Calculated properties

According to PBEsol, the (11-20) surface of NiAs-type CoSb (space group P63/mmc) (9.6 Å film) has a surface energy of 1.6 J/m².

At the r2SCAN level, hexagonal BaCa$_3$Pd (10$\bar{1}$0) (space group P6$_3$/mmc, hexagonal) (21.1 Å film) shows a surface energy of 0.4 J/m².

At the PBEsol level, the (100) surface of Ni3Al (space group Pmmn) (8.1 Å film) shows a surface energy of 2.2 J/m².

According to r2SCAN, rhombohedral PtPd$_2$Te$_6$ (10$\bar{1}$1) (space group R$\bar{3}$, rhombohedral) (11.3 Å film) has a surface energy of 0.6 J/m².

According to PBEsol, tetragonal PtAg (110) (space group P4/nmm, tetragonal) (5.9 Å film) has a surface energy of 1.7 J/m².

At the BEEF-vdW level, tetragonal PtPd$_8$ (001) (space group I4/mmm, tetragonal) (7.8 Å film) (remark: doubtful: it includes the strain energy of another functional's geometry) shows a surface energy of 1.5 J/m².

According to optB88-vdW, orthorhombic Ti$_2$N$_2$S (010) (space group Cmc2$_1$, orthorhombic) (8.9 Å film) (remark: doubtful: it includes the strain energy of another functional's geometry) has a surface energy of 1.4 J/m².

At the HSE06 level, the (10-10) surface of Zr2Ni4InGa (space group P-3m1) (3.6 Å film) (remark: doubtful: it includes the strain energy of another functional's geometry) shows a surface energy of 2.3 J/m².